First-principles data

Calculations on double perovskite Ba2MnWO6 with r²SCAN with spin-orbit coupling in second variation yield an orbital magnetic moment of the most magnetic atom (r2SCAN) of 0.009 μB. Calculations on In3AsS6 (space group P-1, no. 2) with PET-MAD, harmonic, on a structure that the potential relaxed and DFT didn't yield a lowest zone-center optical phonon frequency (MLIP, imaginary shown as negative) of 42 cm-1, a MLIP highest zone-center phonon frequency without the non-analytical correction of 342 cm-1, a minimum phonon frequency over cell-doubling q-points with a machine-learned interatomic potential (negative values denote imaginary frequencies) of 12 cm-1, a MLIP minimum phonon frequency ω_min (negative if imaginary, otherwise 0) of 0 cm-1, a maximum phonon frequency (machine-learning potential) of 342 cm-1 and a mean phonon frequency ⟨ω⟩ (MLIP) of 181 cm-1. With r²SCAN, we obtain for Ca3Y2Sb4 (space group P41212, no. 92) a magnetic moment per atom of 0.0 μB per atom. With r²SCAN+U, we obtain for FeRuTcO6 (space group C2) an elastic shear modulus of 94 GPa and a tensile modulus of 244 GPa. With r²SCAN, we obtain for Cr3PoTe3 (space group Cm, no. 8) a computed VBM–CBM gap of 0.0 eV. With r²SCAN+U, we obtain for Cu4Fe2O5 (space group Pc, no. 7) a magnetic moment per atom of 0.0 μB per atom. With r²SCAN, we obtain for NaCuMn3Se4 (space group P-43m) a magnetic moment per atom of 0.0 μB per atom. Calculations on a (110) slab of TaFe2C (space group I4/mmm, no. 139) with r²SCAN yield an E_vac − E_F of 4.5 eV.